DFT results

LiNiAl₂ (110) (Fm-3m, no. 225), thickness t = 6.2 Å | DFT-PBE | calculated band gap 0.00 eV
ordered Sb₂Se₁.₅Te₁.₅ (C2/m, no. 12) | HSE03 | calculated band gap 0.00 eV; vs observed: Sb2Se1.5Te1.5 (alloy): optical gap 0.09 eV (optical properties)
ScAlN2 (P3m1), (11-20) surface, 6.7 Å film | DFT-HSE06 | calculated band gap 3.21 eV
ordered PtSe₀.₂₅S₁.₇₅ (P3m1, no. 156), two-dimensional (2D) nanosheet, 1L | DFT-HSE06 | calculated band gap 2.47 eV
B₃NP₂ (100) (Imm2, no. 44), thickness t = 6.0 Å | SCAN | calculated band gap 1.24 eV
K2La2Zr3SnO12 (I4mm) | PBE0+D3(BJ)-ATM | calculated band gap 5.48 eV
akimotoite (MgSiO₃), (10-11) surface plane, thickness t = 7.9 Å | PBE0@PBE | calculated band gap 5.56 eV; vs observed: bulk MgSiO3 (enstatite, Pbca): band gap 8.8 eV (300 K, normal-incidence specular reflectance)
BaSrHf₂O₆ (I-42m, no. 121) | DFT-PBE | calculated band gap 3.79 eV
Al₂InGa₃As₆ (P31m, no. 157) | DFT-HSE06 | calculated band gap 1.28 eV
orthorhombic perovskite NaTaO₃ (Pnma, no. 62) | DFT-r2SCAN | calculated band gap 3.17 eV; vs observed: band gap 4.1 eV (orthorhombic, direct)
AlGaN2 (P3m1), (11-20) surface, 9.4 Å film | DFT-PBEsol | calculated band gap 2.33 eV
Ag₂As₂S₃Se₃ (Cm, no. 8) | DFT-r2SCAN | calculated band gap 0.48 eV
In2GaN3 (P3m1), (11-20) surface, 3.4 Å film | DFT-PBEsol | calculated band gap 1.34 eV
rocksalt RbCl (001), thickness t = 13.4 Å | DFT (LDA) | calculated band gap 4.52 eV; vs observed: bulk RbCl (NaCl type, Fm-3m): band gap 8.2 eV
Y₃Ga₂InN₆ (Cm, no. 8) | DFT-PBE | calculated band gap 1.35 eV
SnGeSi₄ (010) (Cm, no. 8), film thickness: 4.0 Å, termination: H | DFT-HSE06 | calculated band gap 2.82 eV